DFT (LDA) predicts that cubic Cu8SeO3 [F-43m, No. 216] has a heat of formation of -0.2 eV/atom. optB88-vdW predicts that monoclinic NbWGe2Si2 [Cm, No. 8] (remark: doubtful: it includes the strain energy of another functional's geometry) has a heat of formation of -0.1 eV/atom. PET-MAD-S 1.6+D3(BJ) (machine-learned potential) gives cubic ordered Al0.25In0.75Sb [P-43m, No. 215] a heat of formation of -0.2 eV/atom. DFT (LDA) gives monoclinic strontium selenide (SrSe4) [C2/c, No. 15] (remark: doubtful: it includes the strain energy of another functional's geometry) a heat of formation of -0.7 eV/atom.